mullite-type Al₅O₆(BO₃) by r2SCAN meta-GGA -> lattice thermal conductivity in its best direction at 300 K by the Boltzmann equation in r2SCAN 11.60 W/(m K)
In₈As₇P in F4̄3m by r2SCAN+rVV10 -> lattice thermal conductivity in its best direction at 300 K by the Boltzmann equation in r2SCAN 26.64 W/(m K)
BaMg₂F₆ in Pnma, temperature: 300 by r2SCAN meta-GGA -> lattice thermal conductivity in its best direction at 300 K by the Boltzmann equation in r2SCAN 3.57 W/(m K), mean lattice thermal conductivity with one isotope of each element at 300 K by the Boltzmann equation in r2SCAN 2.79 W/(m K), share of the heat-carrying phonons' scattering that is by four-phonon collisions at 300 K by the Boltzmann equation in r2SCAN 7.1 %, free path beyond which half of the heat is carried at 300 K by the Boltzmann equation in r2SCAN 22.6 nm, lattice thermal conductivity along a at 300 K by the Boltzmann equation in r2SCAN 2.22 W/(m K), lattice thermal conductivity along b at 300 K by the Boltzmann equation in r2SCAN 3.57 W/(m K)
Mg₃ZnTe₄ in P4̄3m, temperature: 300, grain: 1000 by r2SCAN+rVV10 -> lattice thermal conductivity in its best direction at 300 K by the Boltzmann equation in r2SCAN 11.03 W/(m K), mean lattice thermal conductivity with one isotope of each element at 300 K by the Boltzmann equation in r2SCAN 11.46 W/(m K), share of the heat-carrying phonons' scattering that is by four-phonon collisions at 300 K by the Boltzmann equation in r2SCAN 18.8 %, free path beyond which half of the heat is carried at 300 K by the Boltzmann equation in r2SCAN 193.1 nm, lattice thermal conductivity along a at 300 K by the Boltzmann equation in r2SCAN 11.03 W/(m K), lattice thermal conductivity along b at 300 K by the Boltzmann equation in r2SCAN 11.03 W/(m K)